Calculated properties

RhCo (I4₁/amd), (100) surface, 7.2 Å thick / PBEsol+DMFT / max. long-lived d moment (PM state): 1.376 μB / largest instantaneous d-shell magnetic moment: 1.837 μB / mass enhancement m*/m: 2.638
ZrTiMoCu (F4̄3m), Cr atom occupying a Ti lattice site (Cr_{Ti}), site fraction 1/8 / DFT-HSE06 (remark: doubtful) / net μ_spin per cell: 3.334 μB
ZrPtCuAl (F4̄3m), (110) surface, 8.9 Å thick / EAM (force field) / surface formation energy: 1.64 J/m2
SrCu2AsSb (P4/nmm), Bi substituting for Sb, 1 in 8 / DFT-HSE06 / substitution energy E_sub: 0.54 eV